DFT results

With r2SCAN meta-GGA, we obtain for Hf on Si's site in Si2CN4 [Aea2] a distance from the Hf atom to its nearest neighbour, N (charge 0) of 2.00 Å, a displacement of the Hf atom from the lattice site (charge 0) of 0.28 Å, a distance from the Hf atom to its nearest neighbour, N (charge -2) of 1.98 Å and a displacement of the Hf atom from the lattice site (charge -2) of 0.49 Å.